Computed values

1. Ba2O24P4V5 in #8: r2SCAN+U shifted to the HSE06 gap theoretical onset energy in excess of the band gap Eg 0.17 eV, direct absorption edge (α = 10 μm⁻¹) 1.71 eV, direct absorption coefficient at 589 nm 0.00 per μm, limiting efficiency of a 0.5-micrometre-thick solar cell based on the direct absorption spectrum 11.1 %
2. Bi3Br2O4Tl in #38: r2SCAN shifted to the HSE06 gap theoretical onset energy in excess of the band gap Eg 0.64 eV, direct absorption edge (α = 10 μm⁻¹) 3.94 eV, direct absorption coefficient at 589 nm 0.00 per μm, limiting efficiency of a 0.5-micrometre-thick solar cell based on the direct absorption spectrum 3.6 %